Calculated properties

CoAl$_3$ [C2/m] / DFT (r2SCAN) / density 4.07 g/cm³ / energy above competing phases 1 meV/atom / cohesive energy 4.24 eV/atom / states at Fermi level 0.24 per eV per atom
YCu3AlTc3O12 [R-3] / r2SCAN+U, by a search for non-collinear orders / net moment with spins free to turn 2.48 μB per formula unit
Ru$_{34}$AlO$_2$ [P3m1] / DFT (r2SCAN) / magnetic moment 0.00 μB/atom
Mn$_4$WN$_5$ [I-4] / DFT (r2SCAN) / magnetic moment 0.00 μB/atom
Au4MoTe4 [P63/mmc] / r2SCAN+rVV10 / volume 24.1 Å³/atom
Ti$_3$NbFe$_8$Sn$_4$(221) [Pm-3m] / DFT (r2SCAN) / surface energy 1.88 J/m2
Ag2CuO(SeO3) [P21/m] / r2SCAN+rVV10 / density 6.40 g/cm³ / energy above competing phases 82 meV/atom / cohesive energy 3.63 eV/atom
Cu$_3$FeGaRh$_3$O$_9$ [P3m1] / r2SCAN+U+rVV10 / gain of the lowest order found, collinear or not, over the try's own 0.0 meV per magnetic atom / gain of a non-collinear order with the crystal held 1.2 meV per magnetic atom / gain of a non-collinear order over the lowest collinear one 0.0 meV per magnetic atom / lead of the lowest order, collinear or not, over parallel spins 14 meV per magnetic atom